DFT results

tetragonal ZrAlZn in I4mm was studied in DFT-HSE06, where its Debye temperature (elastic) equals 336.8 K.

Within PET-MAD-S 1.6 (machine-learned potential), orthorhombic Nb6Cd3Ag in Amm2 is found to have a Debye temperature (elastic) of 275.1 K.

Within DFT-PBEsol, orthorhombic V5Mo3 in Cmmm is found to have a Debye temperature (elastic) of 401.2 K.

monoclinic InGa2BAs4 in Cm was studied in PET-OMat-S (machine-learned potential), where its Debye temperature (elastic) equals 314.7 K.

Within DFT-PBEsol, monoclinic ordered Cd2Sn0.5Si0.5O4 in P2/m is found to have a Debye temperature (elastic) of 384.3 K.

MgCd2Zn3Te6 in P3m1 was studied in DFT-PBEsol, where its Debye temperature (elastic) equals 188.2 K.

Within rVV10, CdTlF6 in P-1 (remark: doubtful: it relaxed to a cell whose proportions differ from the given one's by over 8%) is found to have a Debye temperature (elastic) of 179.4 K.

monoclinic ordered Sc0.25Ga0.5Al0.25N in P2/m was studied in DFT-PBEsol, where its Debye temperature (elastic) equals 751.2 K.

tetragonal ordered In0.5Ga0.5Sb0.25As0.75 in P4mm was studied in PET-OMAD-S (machine-learned potential), where its Debye temperature (elastic) equals 215.8 K.

ZrZn2Ge in P4/mmm was studied in DFT-PBEsol, where its Debye temperature (elastic) equals 379.9 K.

tetragonal B4CO4 in I-4 was studied in HISS, where its Debye temperature (elastic) equals 1508 K.

tetragonal TaRh in P4/mmm was studied in DFT-HSE06, where its Debye temperature (elastic) equals 328.4 K.

tetragonal AuCu2VSe4 in P-42m was studied in DFT-PBEsol, where its Debye temperature (elastic) equals 210.6 K.

Within DFT-PBEsol, orthorhombic Ga3AlBSb5 in Imm2 is found to have a Debye temperature (elastic) of 274.5 K.

tetragonal CsHI2 in I4/mcm was studied in DFT-PBEsol, where its Debye temperature (elastic) equals 101.1 K.

rhombohedral GeHfO3 in R3m was studied in PET-OMAD-S+D3(BJ) (machine-learned potential), where its Debye temperature (elastic) equals 355.9 K.

Within EAM (force field), monoclinic CoNi2Fe3 in C2/m is found to have a Debye temperature (elastic) of 356.6 K.

Within DFT-PBEsol, triclinic BaK2HfSe3S in P1 is found to have a Debye temperature (elastic) of 163.4 K.

orthorhombic Ta3Ir2NiZnAl2 in Amm2 was studied in DFT-PBEsol, where its Debye temperature (elastic) equals 373.4 K.

Within DFT-PBEsol, rhombohedral SrNiCuGa in R3m is found to have a Debye temperature (elastic) of 279.4 K.

Within DFT-PBEsol, hexagonal Na2LiSb in P6_3/mmc is found to have a Debye temperature (elastic) of 277.8 K.

triclinic Au2ZnSnS3Se in P1 was studied in DFT-PBEsol, where its Debye temperature (elastic) equals 177.3 K.

Within MACE-MPA-0 (machine-learned potential), Sc2CoNi5B4 in Cmmm is found to have a Debye temperature (elastic) of 653.6 K.

MgAg2Al2 in C2/m was studied in DFT-PBEsol, where its Debye temperature (elastic) equals 271.7 K.